First-principles data

| crystal | symmetry | functional | remark | formation enthalpy [eV per atom] |
|---|---|---|---|---|
| rhombohedral NbVC2 | R-3m, #166 | r2SCAN | doubtful: it includes the strain energy of another functional's geometry | -0.59 |
| hexagonal Ti4ZnSnC2 | P-6m2, #187 | PBE | - | -0.67 |
| CoAl5 | P2/m | PBE | - | -0.14 |
| monoclinic ordered Mg0.5Zn0.5Te | Cm, #8 | PBEsol | - | -0.59 |